Computed values

| Formula | Symmetry | System | Functional | Remark | Substitution energy [eV] |
|---|---|---|---|---|---|
| BaSnZnSb2 | Cc | Se substituting for Sb (8-fold site), 1 in 12 | optPBE-vdW | doubtful: it includes the strain energy of another functional's geometry | -0.65 |
| HfSe | I41md, No. 109 | P incorporated on the Se sublattice (P(Se)), site fraction 1/18 | HSE06 hybrid DFT | doubtful: it includes the strain energy of another functional's geometry | -0.25 |
| FePdNi2N | P4/mmm, No. 123 | Al incorporated on the Fe sublattice (Al(Fe)), site fraction 1/6 | HSE06 hybrid DFT | doubtful: it includes the strain energy of another functional's geometry | -1.08 |
| BeZn7Te8 | Amm2, No. 38 | In incorporated on the Zn sublattice (In(Zn)) (site 1 of 4), site fraction 1/14 | HSE06 hybrid DFT | doubtful: it includes the strain energy of another functional's geometry | 1.65 |
| FeSi-type PtAl | - | Ta incorporated on the Pt sublattice (Ta(Pt)), site fraction 1/32 | HSE06 hybrid DFT | - | 3.76 |
| MgLa2GeO6 | R-3 | Ag substituting for Mg, 1 in 4 | HSE06 hybrid DFT | doubtful: it includes the strain energy of another functional's geometry | 7.60 |
| La2Rh4GaSn3 | C222 | Bi substituting for Sn (4-fold site), 1 in 9 | BEEF-vdW | doubtful: it includes the strain energy of another functional's geometry | 0.60 |
| Bi2OS2 | Ibam | Sb substituting for Bi, 1 in 12 | PET-MAD-S 1.6 (machine-learned potential) | - | 0.00 |
| Nb3S4 | P63/m, No. 176 | N incorporated on the S sublattice (N(S)) (6-fold site), site fraction 1/16 | DFT-LDA | doubtful: it includes the strain energy of another functional's geometry | 0.46 |
| NaAg2Cl3 | I4/mmm | Se substituting for Cl (next to 5 Ag and 1 Na), 1 in 15 | PET-MAD-S 1.6 (machine-learned potential) | - | 1.18 |
| pseudobrookite-type MgTi2O5 | - | Ag incorporated on the Mg sublattice (Ag(Mg)), site fraction 1/6 | r2SCAN meta-GGA | - | 7.09 |
| Au5Sn | R32, No. 155 | Zr incorporated on the Sn sublattice (Zr(Sn)), site fraction 1/4 | r2SCAN meta-GGA | - | -1.81 |
| ordered In0.5Ga0.5As0.375Sb0.625 | Pmm2, No. 25 | S incorporated on the As sublattice (S(As)) (site 3 of 3), site fraction 1/6 | HSE06 hybrid DFT | doubtful | 0.27 |
| Sc4RuAg | P4/mmm, No. 123 | Pt incorporated on the Ru sublattice (Pt(Ru)), site fraction 1/4 | OFR2 | doubtful: it includes the strain energy of another functional's geometry | -1.04 |
| BaO | P42/mnm, No. 136 | La incorporated on the Ba sublattice (La(Ba)), site fraction 1/16 | PET-OMat-S (machine-learned potential) | - | -1.83 |
| Pd3Au2AgSn6 | C2/m | Cd substituting for Sn (next to 2 Ag, 1 Au and 3 Pd), 1 in 18 | r2SCAN meta-GGA | - | 0.13 |
| LaIrSiN | P4/nmm | Bi substituting for Ir, 1 in 8 | PET-MAD-S 1.6 (machine-learned potential) | - | 5.14 |
| Sr3SbO6 | R-3, No. 148 | Y incorporated on the Sr sublattice (Y(Sr)) (site 1 of 2), site fraction 1/12 | MACE-MPA-0 (machine-learned potential) | - | -4.45 |
| HfZrO4 | I41md | Ti substituting for Hf, 1 in 4 | r2SCAN+D3(BJ)-ATM | - | 1.57 |
| Nb3Al2C | P4132, No. 213 | O incorporated on the C sublattice (O(C)), site fraction 1/4 | DFT (PBEsol) | - | -2.78 |
| sulphotsumoite (Bi3Te2S) | - | vanadium incorporated on the Bi sublattice (next to 3 S), site fraction 1/18 | r2SCAN+rVV10 | - | -0.60 |
| TaRu3Al2 | P4/mmm, No. 123 | Hf incorporated on the Ta sublattice (Hf(Ta)), site fraction 1/4 | MS-PBEl | doubtful: it includes the strain energy of another functional's geometry | -0.25 |
| LaRuCo2 | R3m, No. 160 | Ca incorporated on the La sublattice (Ca(La)), site fraction 1/8 | SevenNet-l3i5 (machine-learned potential) | - | 0.69 |
| Mg2TeCl2 | R-3m, No. 166 | Sb incorporated on the Te sublattice (Sb(Te)), site fraction 1/7 | r2SCAN+D4 | - | 1.90 |
| ScPd5Te | P4/mmm, No. 123 | Se incorporated on the Te sublattice (Se(Te)), site fraction 1/4 | r2SCAN meta-GGA | - | 0.17 |
| Ni2Sn | P63/mmc, No. 194 | Pd incorporated on the Ni sublattice (Pd(Ni)) (11-fold site), site fraction 1/24 | PET-OMat-S (machine-learned potential) | - | -0.11 |
| ramsdellite TiO2 | - | As incorporated on the O sublattice (As(O)) (site 1 of 2), site fraction 1/16 | r2SCAN meta-GGA | - | 7.16 |
| Rh3S8 | R-3, No. 148 | P incorporated on the S sublattice (P(S)) (4-fold site), site fraction 1/24 | LAK | doubtful: it includes the strain energy of another functional's geometry | -1.09 |
| C15 NbCo2 | Fd-3m | Ti substituting for Co, 1 in 16 | r2SCAN meta-GGA | - | -0.58 |
| ordered ZnS0.5Se0.5 | Pmc21, No. 26 | Cu incorporated on the Zn sublattice (Cu(Zn)) (site 3 of 4), site fraction 1/16 | r2SCAN meta-GGA | - | 1.74 |
| Y3AlC3 | Pmma, No. 51 | O incorporated on the C sublattice (O(C)) (next to 1 Al), site fraction 1/12 | HSE06 hybrid DFT | - | -4.34 |
| SnPSe3 | P21/c, No. 14 | Te incorporated on the Se sublattice (Te(Se)) (site 2 of 3), site fraction 1/24 | PET-OMAD-S (machine-learned potential) | - | 0.36 |